Computed values

According to r2SCAN, Sr2MgIr4Sn3 in P-4m2 has an ε<sub>1</sub> at 633 nm of -1.9 and an Im(ε) at 633 nm of 19.
At the r2SCAN level, Zr<sub>2</sub>Pt<sub>3</sub>Zn in P4mm, No. 99 shows an ε<sub>1</sub> at 633 nm of 14 and an Im(ε) at 633 nm of 15.
According to r2SCAN, YMg2Pt in Cmcm has an ε<sub>1</sub> at 633 nm of -7.5 and an Im(ε) at 633 nm of 18.
According to r2SCAN, TiRh5As in P4/mmm has an ε<sub>1</sub> at 633 nm of 12 and an Im(ε) at 633 nm of 27.
According to r2SCAN, La<sub>8</sub>PtIn<sub>2</sub> in C2/m, No. 12 has an ε<sub>1</sub> at 633 nm of -6.8 and an Im(ε) at 633 nm of 25.
At the r2SCAN level, Ca<sub>2</sub>YCu in P4mm, No. 99 shows an ε<sub>1</sub> at 633 nm of -10 and an Im(ε) at 633 nm of 11.
According to r2SCAN, Co4RhIr in F-43m has an ε<sub>1</sub> at 633 nm of -12 and an Im(ε) at 633 nm of 23.
At the r2SCAN level, ZrRhP in P21/m shows an ε<sub>1</sub> at 633 nm of 13 and an Im(ε) at 633 nm of 25.
At the r2SCAN level, SmAuAl in Pnma, No. 62 shows an ε<sub>1</sub> at 633 nm of -3.9 and an Im(ε) at 633 nm of 17.
According to r2SCAN, BaPd<sub>2</sub>Ge in Cmcm, No. 63 has an ε<sub>1</sub> at 633 nm of 1.9 and an Im(ε) at 633 nm of 11.
At the r2SCAN level, BaPt<sub>2</sub>SnSb in P4/nmm, No. 129 shows an ε<sub>1</sub> at 633 nm of -4.9 and an Im(ε) at 633 nm of 13.
At the r2SCAN level, Li<sub>2</sub>PtGa in F-43m, No. 216 shows an ε<sub>1</sub> at 633 nm of -15 and an Im(ε) at 633 nm of 5.7.